{"formula": "Al3O3N (amorphous)", "case": "reaction Al-O + HBr → Al-Br + H-O of one molecule with one Al-O bond, one representative 1.84 Å bond, attacked Al coordinated by 4 O and 1 N, leaving O by 3 Al at 95° and 122° to that bond", "xc": "r²SCAN+rVV10", "remark": "a learned potential made the glass; other bonds change too", "ZPE(pre-reaction complex) − ZPE(free molecule) − ZPE(empty glass) [eV]": 0.09}